1. oxygen vacancy, low-density amorphous InGaZnO4, 5.53 g/cc, electron chemical potential at the CBM, ½O2 as the reservoir: DD-PBE0 (remark: a learned potential made the glass; not checked against measurements; some of its traps are shallow in r2SCAN, and may ionise in a larger cell) standard deviation over sites of the formation energy (charge 0) 0.46 eV